{"formula": "CsTlAg2Br4", "sg": "I222", "xc": "r²SCAN", "hole effective mass (harmonic mean over directions) [m_e]": 0.807, "Hill-averaged shear modulus GH [GPa]": 3.63, "VRH-averaged elastic modulus E [GPa]": 9.80, "Hill-averaged Poisson ratio": 0.351, "vL (polycrystal) [km/s]": 1.766}
{"formula": "Cd4O5Sn", "sg": "I4", "xc": "r²SCAN", "hole effective mass (harmonic mean over directions) [m_e]": 1.280}
{"formula": "scandium fluoride (ScF3)", "sg": "P63/mmc", "xc": "GGA-PBEsol", "hole effective mass (harmonic mean over directions) [m_e]": 2.082}
{"formula": "C6N6Na2Pt", "sg": "P-31m", "case": "under biaxial strain of +1.5% in the (0001) plane, other dimensions fixed", "xc": "mTASK", "remark": "doubtful", "hole effective mass (harmonic mean over directions) [m_e]": 4.530}
{"formula": "AlNaSe2", "sg": "I-42d", "xc": "GGA-PBEsol", "hole effective mass (harmonic mean over directions) [m_e]": 0.551, "elastic stiffness c11 [GPa]": 66.60, "elastic stiffness c12 [GPa]": 24.79, "elastic stiffness c13 [GPa]": 26.42, "elastic stiffness c33 [GPa]": 24.12}
{"formula": "Al5B2P7", "sg": "R3m", "xc": "r²SCAN", "hole effective mass (harmonic mean over directions) [m_e]": 0.381}
{"formula": "C6H4N2Se", "sg": "P21/c", "case": "at 3 GPa", "xc": "LDA", "remark": "doubtful", "hole effective mass (harmonic mean over directions) [m_e]": 5.071}
{"formula": "NaCl", "sg": "R3m", "case": "on the lattice of AgCl", "xc": "GGA-PBEsol", "remark": "doubtful", "hole effective mass (harmonic mean over directions) [m_e]": 2.053}
{"formula": "Zn2SSe", "sg": "R3m", "case": "at 3 GPa", "xc": "r²SCAN", "hole effective mass (harmonic mean over directions) [m_e]": 0.336}
{"formula": "AsF5Mg", "sg": "Immm", "xc": "v2-sregTM", "remark": "doubtful", "hole effective mass (harmonic mean over directions) [m_e]": 1.945}
{"formula": "wurtzite CdS", "sg": "P63mc", "case": "-1% biaxial strain in the (10-10) plane", "xc": "GGA-PBEsol", "hole effective mass (harmonic mean over directions) [m_e]": 0.329, "E_strain [meV per atom]": 1.436, "half-trace of the in-plane stress tensor (compression negative) [GPa]": -0.796, "measured": "unstrained CdS (wurtzite, P63mc): hole mass = 0.8 m_e"}
{"formula": "B2Ge2H12N2", "sg": "P21/c", "xc": "r²SCAN+rVV10", "remark": "doubtful", "hole effective mass (harmonic mean over directions) [m_e]": 2.413}
{"formula": "Ag2HgSSiTe3", "sg": "Cm", "xc": "GGA-PBEsol", "hole effective mass (harmonic mean over directions) [m_e]": 0.144, "Hill-averaged shear modulus GH [GPa]": 11.67, "VRH-averaged elastic modulus E [GPa]": 31.38, "Hill-averaged Poisson ratio": 0.345, "vL (polycrystal) [km/s]": 2.786}
{"formula": "PbZnSe2", "sg": "I-42d", "xc": "r²SCAN+rVV10", "hole effective mass (harmonic mean over directions) [m_e]": 0.828}
{"formula": "C2KO6Tl", "sg": "R-3", "xc": "HSE", "remark": "doubtful", "hole effective mass (harmonic mean over directions) [m_e]": 3.020}
{"formula": "AsK4MgP", "sg": "R3m", "xc": "GGA-PBEsol", "hole effective mass (harmonic mean over directions) [m_e]": 2.105}